Computed values

tetragonal Ag2 Au1 Sn1 (No. 123), In atom occupying a Sn lattice site, 1 out of 8 / DFT-PBEsol / N(E) within ~0.4 eV of E$_{F}$ 0.305 states/eV per atom